{"formula": "Ag2HgSnSe4", "sg": "Pmn21", "xc": "r2SCAN+rVV10", "ΔEf [eV per atom]": -0.26}
{"formula": "(21-30) Ba₃Ca₃IrGa₂ surface", "sg": "P-62m", "xc": "DFT-r2SCAN", "surface formation energy [J/m^2]": 0.49}
{"formula": "silicon carbide", "sg": "Pnma", "observed": "SiC (3C): band gap = 2.3 eV (indirect; same value listed for 0 K and room temperature)", "xc": "DFT-r2SCAN", "calculated energy band gap [eV]": 2.82}
{"formula": "(130) TiNbGaGe₃ surface", "sg": "C2", "case": "slab: large", "xc": "BEEF-vdW, on RPBE's structures", "E_ads(H) from BEEF-vdW [eV]": -0.12, "E_ads(N) from BEEF-vdW [eV]": -0.81, "difference in adsorption energies ΔE_ads(H) − ΔE_ads(N) at the BEEF-vdW level [eV]": 0.69}